Calculations on rhombohedral FeCoPtNi [R3m, rhombohedral] with vdW-DF-C09 yield a DOS within ~0.2 eV of E_F of 1.222 states/eV per atom, an avg. Fermi velocity v_F of 2.579 10⁵ m/s, a spin polarization near E_F of -69.13 % and a maximum local spin moment of 2.650 μB. Calculations on the trigonal RbTlZn₂Sb₂(11-20) surface [P-3m1, trigonal] (4.5 Å thin film) with DFT-r2SCAN yield an E_vac − E_VBM of 4.2 eV. With HSEsol, we obtain for the monoclinic Pd₅AuIn₆(001) surface [P2/m, monoclinic] (20.9 Å thin film) (remark: doubtful: it includes the strain energy of another functional's geometry) a surface energy σ of 1.0 J m-2. Calculations on the point defect V_Sb× (site 2 of 3) in orthorhombic Ga₃AsSb₂ [Pmm2, orthorhombic] (24-atom supercell, elemental reference states) with DFT (LDA) (remark: doubtful: it includes the strain energy of another functional's geometry) yield a defect formation energy of 2.9 eV. Calculations on orthorhombic Fe₆PdNi₅ [Cmmm, orthorhombic] with r2SCAN+rVV10 yield a DOS within ~0.4 eV of E_F of 0.616 states/eV per atom, a spin polarization near E_F of -56.68 % and a maximum local spin moment of 3.045 μB. With r2SCAN+D3(BJ)-ATM, we obtain for rhombohedral Cd₃HgZnS₅ [R3m, rhombohedral] a formation enthalpy of -0.7 eV per atom. Calculations on the point defect Sr_La in tetragonal La₂Au₂Ga [P4/mbm, tetragonal] (substituted fraction x = 1/12) with DFT-HSE06 yield a DOS within ~0.4 eV of E_F of 0.583 states/eV per atom. Calculations on Ta substituting for Nb (6-fold site) in Nb2V2C3 [R3m] (1 in 8) with mBEEF (remark: doubtful: it includes the strain energy of another functional's geometry) yield a substitution energy E_sub of 0.0 eV. With DFT-r2SCAN, we obtain for Pb4SnSSe4 [I4/m] a calculated bandgap energy of 0.4 eV. With evGW@r2SCAN, we obtain for rhombohedral ScTlSe₂ [R-3m, rhombohedral] a calculated bandgap energy of 1.2 eV. With SOGGA, we obtain for the point defect Se_Te (site 2 of 2) in rhombohedral La₈Ge₃AsTe₄ [R-3m, rhombohedral] (substituted fraction x = 1/8) (remark: doubtful: it includes the strain energy of another functional's geometry) a substitution energy E_sub of -0.6 eV. With PBEsol+D3(BJ), we obtain for the monoclinic CaMgAuAl(001) surface [C2/m, monoclinic] (22.7 Å thin film) (remark: doubtful: it includes the strain energy of another functional's geometry) a surface energy σ of 1.4 J m-2. Calculations on the trigonal Mn₂Ga₂Si(0001) surface [P-3m1, trigonal] (14.9 Å thin film) with DFT-PBEsol yield a DOS within ~0.2 eV of E_F of 0.614 states/eV per atom, a spin polarization near E_F of 17.82 % and a maximum local spin moment of 2.712 μB. With MS0, we obtain for the point defect V_Ga× in tetragonal BaAu₂AgGa [I-4m2, tetragonal] (25-atom supercell, elemental reference states) (remark: doubtful: it includes the strain energy of another functional's geometry) a defect formation energy of 1.0 eV. With DFT-r2SCAN, we obtain for the point defect Baᵢ× in monoclinic BaCrSeO₆ [C2, monoclinic] (periodic cell with 27 atoms) a largest host-atom relaxation distance of 0.467 Å. Calculations on a neutral Cu-on-Zn antisite in Ti3CuZn2 [P4/mmm] (24-atom cell) with DFT-r2SCAN yield a DOS within ~0.4 eV of E_F of 1.106 states/eV per atom. With MACE-MPA-0 (machine-learned potential), we obtain for Hf6MnAsP [P-6] an average volume per atom of 18 Å3/atom. Calculations on the point defect Al_In (site 1 of 2) in triclinic In₂SnS₅ [P1, triclinic] (substituted fraction x = 1/8) with DFT-HSE06 yield a substitution energy E_sub of -1.2 eV. In experiments on MnCo2Sn (L2_1, Fm-3m), the ordered moment is 4 μB (for Mn). Calculations on tetragonal MnCo₂Sn [P4/mmm, tetragonal] with AM05 yield a DOS within ~0.4 eV of E_F of 0.600 states/eV per atom, a spin polarization near E_F of 24.37 % and a maximum local spin moment of 3.140 μB. Calculations on the tetragonal MgLaIrSi₂(100) surface [I-4m2, tetragonal] (8.2 Å thin film) with optB86b-vdW (remark: doubtful: it includes the strain energy of another functional's geometry) yield a surface energy σ of 1.6 J m-2. Calculations on the monoclinic Ni₂AlP(010) surface [P2₁/c, monoclinic] (8.2 Å thin film) with DFT-r2SCAN yield an electron work function of 4.7 eV. Calculations on the point defect V_As× in cubic Ti₄As₃ [I-43d, cubic] (28-atom simulation cell, As-rich chemical potentials) with PET-OMat-S (machine-learned potential) yield a defect formation energy of 2.9 eV. Calculations on orthorhombic Nb₈AsP₇ [Cmm2, orthorhombic] with DFT-r2SCAN yield a DOS within ~0.4 eV of E_F of 0.240 states/eV per atom. Calculations on a sheet of NbW3S8 [Pm] (2 layers) with HSE06+D3(BJ) yield a DOS within ~0.2 eV of E_F of 0.202 states/eV per atom.